At the PBEsol on rescaled r2SCAN geometries level, the substitutional Cl-S pair (both on Mo sites) in Mo (Im$\bar{3}$m, #229) (108-atom host supercell) (remark: not checked against measurements; the two sharing one site, which wasn't tried, may be lower; only an order of magnitude, with no vibrational entropy) shows a log10 of the equilibrium pairing constant (the pairs' concentration over the product of the lone atoms', all per host atom, in dilute solution at 100 °C) of 9.0 and a log10 of the equilibrium pairing constant (the pairs' concentration over the product of the lone atoms', all per host atom, in dilute solution at 400 °C) of 4.9.